Computed values

When HNMe2 adsorbed on amorphous SiO2 with 4.1 OH per nm² (undissociated, 0.69 molecules/nm²) is calculated with ωB97M-V//r2SCAN+rVV10 (remark: the same calculation in r2SCAN+rVV10 missed its lab check; one small patch, and a learned potential made the glass; the surface is metastable, as it has a lower form; at best metastable, as a reacted form is lower in r2SCAN+rVV10), the E$_{slab}$+ads − E$_{slab}$ − E$_{ads}$,free is -0.88 eV.